Simulation summary

DFT (r2SCAN) predicts that SrRhAl4Si2 (space group P4/mmm) has a theoretical energy gap of 0.00 eV.
hybrid DFT (HSE06) gives Dy6 O12 Re1 (space group R-3) (remark: 4f levels left out) a theoretical energy gap of 1.67 eV.
hybrid DFT (HSE06) predicts that N1 O1 P1 (space group P2_12_12_1) has a theoretical energy gap of 6.84 eV.
DD-r2SCANH predicts that C1 Ca1 N2 (space group R-3m) has a theoretical energy gap of 6.18 eV.